Calculated properties

Cl substituting for O (site 2 of 2) in NaZnSO4F [C2/c] (1 in 16) was studied in HSE06, where its unit-cell edge length a equals 7.220 Å, its cell length b equals 8.825 Å, its c lattice constant equals 7.076 Å, its average distance from the dopant site to its nearest neighbor equals 2.446 Å and its volume change per atom equals 10.61 %. Within r²SCAN, Ir_Co (12-fold site) in Al₅Co₂ [P6₃/mmc, No. 194] (sublattice concentration 1/8) is found to have a unit-cell edge length a of 7.653 Å, a c lattice constant of 7.574 Å, a doped-site bond distance d_avg, averaged over the 12 nearest neighbours of 2.660 Å and a volume change per atom of 1.734 %.